At the ωB97M-V/C-PCM//B3LYP-D4 level, aqueous-phase scission of the germanium–tellurium bond in GeH₂(OH)-TeGeH₃ (a molecular model for GeTe) by HF (explicit solvation by 3 further H2O, 1 mol dm⁻³ etchant, by an associative mechanism) (remark: this method missed its lab check) shows a ΔG of the reactant complex vs. separated reactants (25 °C) of 24.2 kJ/mol, a ΔG(separated reactants → TS1) for Ge-F formation with 2 H transfers at 25 °C of 60.5 kJ/mol, a G_rel of the intermediate (adduct, 25 °C, separated reactants as reference) of 56.5 kJ/mol, a Gibbs free energy change ΔG on going from the separated reactants to the second TS (Ge–Te scission) at 25 °C of 75.0 kJ/mol and a relative Gibbs energy of the post-reaction complex (25 °C, separated reactants as zero) of 62.1 kJ/mol.

According to PBE0-D3(BJ)/SMD//B3LYP-D4, the reaction of HF₂⁻(aq) with the low-k SiOCH model cluster Si(CH₃)(OH)₂-OH that cleaves the Si–O bond (explicit solvation by 3 further H2O, 1 mol dm⁻³ etchant, by an associative mechanism) (remark: this method missed its lab check) has a ΔG of the reactant complex vs. separated reactants (25 °C) of 6.0 kJ/mol, a ΔG at 25 °C from the separated reactants to the first transition state (Si–F bond formation with hydrogen transfer) of 68.1 kJ/mol, a ΔG for forming the first intermediate, an adduct, from the separate reactants at 25 °C of 46.7 kJ/mol, a G(TS2, 2 H transfers) − G(separated reactants) at 25 °C of 53.4 kJ/mol, a ΔG(IM2) relative to isolated reactants (adduct, T = 25 °C) of 45.9 kJ/mol and a ΔG(INT3, adduct) vs. separated reactants at 25 °C of 42.7 kJ/mol.

At the LC-ωPBE-D3(BJ)/SMD//B3LYP-D4 level, the cleavage of the SiF₂-Si backbond by OH⁻ in water on an edge of the H-capped Si10 cage model of Si(100) (explicit solvation by 3 further H2O, 1 mol dm⁻³ etchant, by an associative mechanism) (remark: this method missed its lab check) shows a ΔG of the reactant complex vs. separated reactants (25 °C) of 37.3 kJ/mol, a ΔG for forming the first intermediate, an adduct, from the separate reactants at 25 °C of -47.7 kJ/mol, a second-intermediate free energy referenced to the free reactants (bond broken, entering group bonded to the centre, 25 °C) of -15.2 kJ/mol, a ΔG(separated reactants → H-transfer TS3) at 25 °C of -12.6 kJ/mol and a relative Gibbs energy of the post-reaction complex (25 °C, separated reactants as zero) of -133.4 kJ/mol.

According to DLPNO-CCSD(T)/CBS//B3LYP-D4 plus ωB97M-V/SMD solvation, the splitting of the Si–F bond in Si(SiH₃)₃–F (a cluster mimicking Si after halogen-based etching) on reaction with NH₃ under aqueous conditions (explicit solvation by 3 further H2O, 1 mol dm⁻³ etchant, by an associative mechanism) (remark: this method missed its lab check) has a ΔG of the reactant complex vs. separated reactants (25 °C) of 33.2 kJ/mol, a Gibbs free energy change at 25 °C from the separated reactants to transition state 1 (Si-N bond-forming step) of 49.6 kJ/mol, a G_rel of the intermediate (adduct, 25 °C, separated reactants as reference) of 32.9 kJ/mol, a Gibbs free energy change ΔG on going from the separated reactants to the second TS (Si–F scission) at 25 °C of 88.7 kJ/mol and a relative Gibbs energy of the post-reaction complex (25 °C, separated reactants as zero) of 64.2 kJ/mol.

At the PBE0-D3(BJ)/SMD//B3LYP-D4 level, aqueous Si-O bond rupture in the SiF₃-OSi(NH₂)₃ cluster model of Si oxynitride with HF and H₃O⁺ as co-reactants (associative mechanism, 3 additional explicit waters, preformed etchant complex at 1 mol/L) (remark: this method missed its lab check) shows a ΔG of the reactant complex vs. separated reactants (25 °C) of -20.3 kJ/mol, a ΔG at 25 °C from the separated reactants to the first transition state (Si–F bond formation with hydrogen transfer) of -13.1 kJ/mol, a ΔG for forming the first intermediate, an adduct, from the separate reactants at 25 °C of -61.9 kJ/mol, a G_rel(TS2) at 25 °C (Si–O bond making, isolated reactants = 0) of -35.1 kJ/mol, a ΔG(IM2) relative to isolated reactants (adduct, T = 25 °C) of -64.2 kJ/mol and a ΔG(INT3, adduct) vs. separated reactants at 25 °C of -33.7 kJ/mol.

At the r2SCAN-D4/SMD//B3LYP-D4 level, the attack of aqueous F⁻ that breaks the Ge–Ge bond of the SiGe cluster model GeH(SiH₃)₂-GeH₃ (reactants plus 3 explicit H2O, etchant conc. 1 M, direct non-adduct route) (remark: this method missed its lab check) shows a ΔG of the reactant complex vs. separated reactants (25 °C) of 35.5 kJ/mol, a Gibbs energy of the first transition state relative to the separated reactants (Ge-F forms, Ge-O forms and Ge-Ge breaks, 25 °C) of 155.1 kJ/mol, a free energy at 25 °C of the bond-cleaved intermediate with a new group on the centre, relative to the isolated reactants of 147.3 kJ/mol, a relative Gibbs energy of TS2 (hydrogen transfer, 25 °C, separated reactants as zero) of 154.2 kJ/mol and a relative Gibbs energy of the post-reaction complex (25 °C, separated reactants as zero) of 79.8 kJ/mol.

At the PBE0-D3(BJ)/SMD//B3LYP-D4 level, the aqueous cleavage of the Sc-O bond of Sc(OH)2(H2O)-OSc(OH)2(H2O) (a cluster model of Sc2O3) by HCl (3 further explicit waters, etchant at 1 mol/L, its parts already together, a path on which the metal first binds the new group) (remark: this method missed its lab check; includes the metal's uptake of water; the metal may hold too few waters; forms with a further bridge, which can be much lower, were left out) shows a ΔG of the reactant complex vs. separated reactants (25 °C) of -90.9 kJ/mol, a Gibbs free energy change at 25 °C from the separated reactants to transition state 1 (Sc-Cl bond-forming step) of -76.9 kJ/mol, a ΔG(separated reactants → intermediate) at 25 °C, with the bond still intact and a new ligand other than water on the metal of -100.6 kJ/mol, a Gibbs free energy change ΔG on going from the separated reactants to the second TS (Sc–O scission) at 25 °C of -49.5 kJ/mol and a relative Gibbs energy of the post-reaction complex (25 °C, separated reactants as zero) of -75.0 kJ/mol.

At the r2SCAN-D4/SMD//B3LYP-D4 level, the HF-facilitated reaction of water with SiCl₃-Cl that breaks the Si–Cl bond in aqueous solution (explicit solvation by 3 further H2O, 1 mol dm⁻³ etchant, by an associative mechanism) (remark: this method missed its lab check) shows a ΔG of the reactant complex vs. separated reactants (25 °C) of 35.3 kJ/mol, a ΔG at 25 °C from the separated reactants to the first transition state (Si–F bond formation with hydrogen transfer) of 51.1 kJ/mol, a ΔG for forming the first intermediate, an adduct, from the separate reactants at 25 °C of -3.5 kJ/mol, a G_rel(TS2) at 25 °C (Si–O bond making, isolated reactants = 0) of 17.2 kJ/mol, a ΔG(IM2) relative to isolated reactants (adduct, T = 25 °C) of -4.4 kJ/mol and a TS3 free energy relative to infinitely separated reactants (Si–F scission with 2 H transfers, T = 25 °C) of 51.5 kJ/mol.

At the r2SCAN-D4/SMD//B3LYP-D4 level, the aqueous oxidation of the Si-Si bond of Si(SiH3)(NH2)(OH)-SiH3 (a cluster model of silicon with nitrogen) by HO2⁻ (3 extra explicit H2O, [etchant] = 1 M, multistep oxidation pathway) (remark: this method missed its lab check) shows a ΔG of the reactant complex vs. separated reactants (25 °C) of -14.2 kJ/mol, a Gibbs free energy change at 25 °C from the separated reactants to transition state 1 (Si-O bond-forming step) of 18.2 kJ/mol, a G_rel of the intermediate (adduct, 25 °C, separated reactants as reference) of -4.2 kJ/mol, a Gibbs energy at 25 °C of the second activated complex (formation of Si–O, scission of Si–Si and O–O, transfer of hydrogen) taking the separated reactants as zero of -12.0 kJ/mol and a relative Gibbs energy of the post-reaction complex (25 °C, separated reactants as zero) of -543.6 kJ/mol.

At the DLPNO-CCSD(T)/CBS//B3LYP-D4 plus ωB97M-V/SMD solvation level, aqueous-phase silicon–oxygen bond scission by HF in silicon oxynitride modeled as the Si(NH₂)₃-OSiH₃ cluster (explicit solvation by 3 further H2O, 1 mol dm⁻³ etchant, by an associative mechanism) (remark: this method missed its lab check) shows a ΔG of the reactant complex vs. separated reactants (25 °C) of 11.1 kJ/mol, a ΔG at 25 °C from the separated reactants to the first transition state (Si–O bond formation with hydrogen transfer) of 38.5 kJ/mol, a ΔG for forming the first intermediate, an adduct, from the separate reactants at 25 °C of -4.8 kJ/mol, a G(TS2, 2 H transfers) − G(separated reactants) at 25 °C of 1.9 kJ/mol, a ΔG(IM2) relative to isolated reactants (adduct, T = 25 °C) of -55.5 kJ/mol and a ΔG(isolated reactants → TS3) at 25 °C with the Si-F bond forming in TS3 of -6.4 kJ/mol.

According to r2SCAN-D4/SMD//B3LYP-D4, aqueous-phase scission of the germanium–oxygen bond in GeH₂(SiH₃)-OH (a molecular model for SiGe) by HCl (associative mechanism, 3 additional explicit waters, preformed etchant complex at 1 mol/L) (remark: this method missed its lab check) has a ΔG of the reactant complex vs. separated reactants (25 °C) of 9.4 kJ/mol, a ΔG(separated reactants → TS1) for Ge-Cl formation with 2 H transfers at 25 °C of 23.1 kJ/mol, a G_rel of the intermediate (adduct, 25 °C, separated reactants as reference) of 2.7 kJ/mol and a relative Gibbs energy of the post-reaction complex (25 °C, separated reactants as zero) of 0.5 kJ/mol.

At the r2SCAN-D4/SMD//B3LYP-D4 level, the aqueous cleavage of the Si-N bond of Si(NH2)2(OH)-NH2 (a cluster model of silicon nitride) by HF with H3O⁺ (3 further explicit waters, etchant at 1 mol/L, its parts already together, associative path) (remark: this method missed its lab check) shows a ΔG of the reactant complex vs. separated reactants (25 °C) of -40.3 kJ/mol, a Gibbs free energy change at 25 °C from the separated reactants to transition state 1 (Si-F bond-forming step) of -25.7 kJ/mol, a G_rel of the intermediate (adduct, 25 °C, separated reactants as reference) of -127.5 kJ/mol, a Gibbs free energy change ΔG on going from the separated reactants to the second TS (Si–N scission) at 25 °C of -76.6 kJ/mol and a relative Gibbs energy of the post-reaction complex (25 °C, separated reactants as zero) of -183.6 kJ/mol.